Calculated properties

When electrons as charge carriers in triclinic Ba3SrSb2O9 (P-1) is calculated with r²SCAN with spin–orbit coupling, the Seebeck coefficient at 300 K and a carrier concentration of 1e+18 cm⁻³ is -387 μV K⁻¹, the Seebeck coefficient at 300 K and a carrier concentration of 1e+19 cm⁻³ is -199 μV K⁻¹ and the Seebeck coefficient at 300 K and a carrier concentration of 1e+20 cm⁻³ is -65 μV K⁻¹.